We ran SCAN on YScZn2 (Fm-3m) and found that its heat of formation is -0.44 eV atom⁻¹.
We ran r2SCAN+rVV10 on Ga₂HgSeTe₃ (P1) (remark: doubtful: it includes the strain energy of another functional's geometry) and found that its heat of formation is -0.40 eV atom⁻¹.
When the tantalum tungsten platinum selenide Ta₂WPtSe₈ (P3m1) is calculated with HSE06 (remark: doubtful: it includes the strain energy of another functional's geometry), the heat of formation is -0.59 eV atom⁻¹.
We ran PBEsol on Zr₃Ir₆Fe₂Co intermetallic (C2/m) and found that its heat of formation is -0.51 eV atom⁻¹.
We ran rev-vdW-DF2 on the cesium potassium thallium fluoride Cs₂KTlF₄ (Cm) (remark: doubtful: it includes the strain energy of another functional's geometry) and found that its heat of formation is -2.55 eV atom⁻¹.
When TaW₃Mo₄ intermetallic (Pmmm) is calculated with LDA, the heat of formation is -0.08 eV atom⁻¹.
We ran r2SCAN on BrC₂LiN₂ (C2/m) and found that its heat of formation is 0.06 eV atom⁻¹.
We ran HSE06 on Cu2In4BiSbTe4 (C222) and found that its heat of formation is -0.32 eV atom⁻¹.
We ran PBEsol on PdNiIn₂ intermetallic (Fm-3m) and found that its heat of formation is -0.30 eV atom⁻¹.
When BiSb₂ScSe₂Te₄ (Pm) is calculated with optB88-vdW (remark: doubtful: it includes the strain energy of another functional's geometry), the heat of formation is -0.53 eV atom⁻¹.
We ran mBEEF on YCu3P (P4mm) and found that its heat of formation is -0.55 eV atom⁻¹.
We ran SevenNet-0+D3(BJ) (machine-learned potential) on the potassium silver tin fluoride KAgSnF₆ (P312) and found that its heat of formation is -2.29 eV atom⁻¹.
When Nb4InC2S (P-6m2) is calculated with r2SCAN-L, the heat of formation is -0.72 eV atom⁻¹.
We ran r2SCAN on BaYZnAg₃ intermetallic (Cc) and found that its heat of formation is -0.23 eV atom⁻¹.
We ran r2SCAN on the scandium nickel carbide ScNiC₂ (Amm2) and found that its heat of formation is -0.45 eV atom⁻¹.
When Sc3Ge (Pm-3m) is calculated with TPSS, the heat of formation is -0.43 eV atom⁻¹.